Calculated properties

compound & space group & case & functional & result \\
\hline
ordered ZrBr$_{2.5}$Cl$_{1.5}$ & P1 & (010) in-plane biaxial strain of +2.4% & PBE+D3(BJ) & longest Cl–X distance (X = first-shell neighbor) 2.684 Å; perpendicular strain ε$_{⊥}$ along the (010) normal -0.875 % \\
Cl3 La2 N1 & Ibam & (001) in-plane biaxial strain of +1% & GGA-PBEsol & longest Cl–X distance (X = first-shell neighbor) 3.792 Å; perpendicular strain ε$_{⊥}$ along the (001) normal -0.486 % \\